DFT results

Tetrakis(dimethylamido)zirconium adsorbed on a full inhibitor layer of aniline (bound by aniline → C6H6N* + ½ H2; 2.7 per nm²), less one molecule per cell, on bare W(110) (1.48 nm² cell, gas at 10 Pa) was studied in transition-state theory on rev-vdW-DF2//r2SCAN+rVV10 (remark: not checked against measurements; its electronic state is in doubt; with estimated vibrations), where its log10 θ_eq of the intact molecule at 250 °C, neglecting reactions equals -7.7.
Within transition-state theory on rev-vdW-DF2//r2SCAN+rVV10, tricarbonyl(trimethylenemethane)ruthenium adsorbed on a full inhibitor layer of (tert-butyl)(dimethylamino)dimethylsilane (bound by SiMe2(tBu)(NMe2) → SiC8H20N* + ½ H2; 1.9 per nm²), less one molecule per cell, on clean Ru(0001) (1.57 nm² supercell, gas pressure 10 Pa) (remark: not checked against measurements; with estimated vibrations) is found to have a log10 θ_eq of the intact molecule at 250 °C, neglecting reactions of 0.0.